GGA-PBEsol run on monoclinic NaHgSe (No. 12) (remark: doubtful: it relaxed to a cell whose proportions differ from the given one's by over 8%) finished: aggregate shear-wave velocity V_S = 0.889 km s⁻¹, Debye temperature derived from elastic moduli = 98.64 K
EAM (force field) run on Ti2TaMoCo12 (Fmm2) finished: aggregate shear-wave velocity V_S = 2.224 km s⁻¹, Debye temperature derived from elastic moduli = 323.0 K